Within r2SCAN+rVV10 with HSE06 band edges, the ZnV2O6(001)/trigonal SiO2(01-11) interface is found to have a valence band offset of ZnV2O6 with respect to SiO2 of 1.09 eV and a conduction band offset of ZnV2O6 with respect to SiO2 of -3.19 eV.

Within hybrid DFT (HSE06), the ZnSnAs2(100)/AlInP2(001) [zincblende (100)] interface, coincidence cell 4 (remark: not checked against measurements) is found to have a valence band offset of ZnSnAs2 with respect to AlInP2 of 0.77 eV and a conduction band offset of ZnSnAs2 with respect to AlInP2 of -0.76 eV.